First-principles data

Compound & System & Method & Remark & Largest depth attained by Ar along the inward normal from the uppermost host atom (negative above it) [angstrom] & r$_{min}$(projectile–F) over the trajectory [angstrom] & r$_{min}$(projectile–H) over the trajectory [angstrom] & r$_{min}$(projectile–N) over the trajectory [angstrom] & r$_{min}$(projectile–Si) over the trajectory [angstrom] \\
\hline
β-Si$_{3}$N$_{4}$(0001) with 6.0 NH$_{2}$ and 6.0 NH per nm² and a NH$_{2}$-for-F exchange density of 6.0 nm⁻² & one impact of a neutral 25 eV Ar atom, 0° incidence, line of flight 0.14 Å from H located 0.7 Å above the top and 0.53 Å from N located 0.2 Å under the top, surface temperature 0 K & r2SCAN molecular dynamics & one trajectory, not a mean & -0.14 & 2.44 & 1.39 & 1.86 & 2.43 \\